Computed values

compound	space group	system	functional	remark	axial hyperfine parameter b of ⁹¹Zr (defined by A∥ = a + 2b) [MHz]
m-ZrO2	-	vacancy on the O sublattice paired with Ga replacing Zr (V_O–Ga_Zr), charge +2, spin 1/2, on the O site with 3 Zr at a mean 2.09 Å, about C1 symmetry, nucleus: Zr with 6 O at 2.02 to 2.20 Å, 2.18 Å from the atom with the most spin	DD-PBE0 on HSE06 geometries	the isotropic part lacks core polarization	0.54
HfZrO4	Pc	Sc replacing Hf paired with Al replacing Hf (Sc_Hf–Al_Hf), polar orthorhombic phase, Hf and Zr in alternate (001) planes, charge -1, spin 1/2, about C1 symmetry, nucleus: Zr with 7 O at 2.02 to 2.33 Å, 2.33 Å from the atom with the most spin	r2SCAN on HSE06 geometries	this charge is never the stable one; the isotropic part lacks core polarization; in a test radical the isotropic part was over 25% off the all-electron value	-0.47